Crystal; Symmetry; System; Method; Remark; Result
α-diarsenic triselenide; -; Al interstitial defect; HSE06 hybrid DFT; "a lower state may be missing; a further charge may be stable; this method missed its lab check"; "highest stable defect charge state 3 e; lowest thermodynamically stable charge state -1 e"
Zn2SnO4; P4122; Se on O's site, on the 8d site with 3 Zn + 1 Sn neighbours at a mean 2.04 Å; DD-RSH-CAM; a further charge may be stable; "highest stable defect charge state 4 e; lowest thermodynamically stable charge state 0.00 e"
InAl3As4; P-43m; interstitial Ru, an ordered alloy; DD-RSH-CAM; "a lower state may be missing; this method missed its lab check"; "highest stable defect charge state 2 e; lowest thermodynamically stable charge state 0.00 e"
rhombohedral Bi2Se3; R-3m; Sr on Bi's site; r²SCAN+rVV10 with HSE06 band edges; this method missed its lab check; "highest stable defect charge state 0.00 e; lowest thermodynamically stable charge state -1 e"
Al8 As7 Sb1; F-43m; K interstitial defect, ordered alloy; DD-RSH-CAM; "a lower state may be missing; this method missed its lab check"; "highest stable defect charge state 1 e; lowest thermodynamically stable charge state 0.00 e"
InAl3P4; P-43m; Ge on P's site, an ordered alloy; r²SCAN with HSE06 band edges; this method missed its lab check; "highest stable defect charge state 1 e; lowest thermodynamically stable charge state -1 e"
ferroelectric strontium bismuth tantalum oxide; -; substitutional Ce impurity at the Ta site; HSE06 hybrid DFT; not checked against measurements; "highest stable defect charge state 1 e; lowest thermodynamically stable charge state -1 e"
luzonite Ga3AlAs4; P-43m; substitutional Ge impurity at the As site, ordered alloy; HSE06 hybrid DFT; not checked against measurements; "highest stable defect charge state 0.00 e; lowest thermodynamically stable charge state -1 e"
rhombohedral yttrium oxide fluoride; R-3m; substitutional Ni impurity at the Y site; HSE06 hybrid DFT; "a further charge may be stable; the carriers may be the host's own; a charge may not be stable; this method missed its lab check"; highest stable defect charge state 3 e
zircon-type hafnium(IV) silicate; -; substitutional Sc impurity at the Hf site; HSE06 hybrid DFT; "a lower state may be missing; a further charge may be stable; not checked against measurements"; "highest stable defect charge state 1 e; lowest thermodynamically stable charge state -1 e"
Al4 As1 Sb3; P-43m; Fe interstitial defect, ordered alloy; DD-RSH-CAM; "a lower state may be missing; this method missed its lab check"; "highest stable defect charge state 2 e; lowest thermodynamically stable charge state 0.00 e"
3R-moly disulfide; -; substitutional Ir impurity at the Mo site; DD-RSH-CAM; -; highest stable defect charge state 1 e
MgZn7Se8; F-43m; Cl on Se's site, an ordered alloy, on the 16e site with 3 Zn + 1 Mg neighbours at a mean 2.47 Å; r²SCAN with HSE06 band edges; this method missed its lab check; "highest stable defect charge state 1 e; lowest thermodynamically stable charge state 0.00 e"
tritantalum pentanitride (Ta3N5); Cmcm; K interstitial defect; r²SCAN with HSE06 band edges; a lower state may be missing; "highest stable defect charge state 1 e; lowest thermodynamically stable charge state 0.00 e"
yttrium aluminum nitride YAl3N4; Cm; substitutional Se impurity at the N site, ordered-alloy cell, site 2a, Al coordination number 4, mean interatomic distance to these Al atoms 2.02 Å; HSE06 hybrid DFT; "a further charge may be stable; this method missed its lab check"; "highest stable defect charge state 1 e; lowest thermodynamically stable charge state 0.00 e"
gallium aluminum phosphide GaAl3P4; P-43m; substitutional H impurity at the P site, ordered alloy; r²SCAN with HSE06 band edges; -; highest stable defect charge state 2 e